Simulation summary

Formula, Case, Method, Remark, Absolute height of the 1st of 4 peaks in the oxygen K-edge absorption spectrum [Mb], O K-edge XAS peak cross-section (peak 2 of 4) [Mb], O K-edge absorption cross section at the 3rd of 4 peaks [Mb], Oxygen K-edge X-ray absorption cross section at peak 4 of 4 [Mb]
a-InGaO (In:Ga = 2:1), "O atom (neighbours In at 2.06 Å (which has 6 O), In at 2.09 Å (5 O), In at 2.12 Å (6 O), In at 2.36 Å (6 O)), quenched, defect-free, sample ID 4, 1 eV broadening applied, energy calibrant: measured ZnO peak", r2SCAN with a full core hole, not checked against measurements; a learned potential made the glass, 1.06, 0.77, 0.79, 0.40